crystal & space group & method & result \\
\hline
BaPbF6 & R-3 & r²SCAN & elastic constant (C15) 0.2 GPa \\
Mo6W5Zr & Immm & r²SCAN & elastic constant (C44) 109 GPa; elastic constant (C55) 163 GPa; elastic constant (C66) 107 GPa \\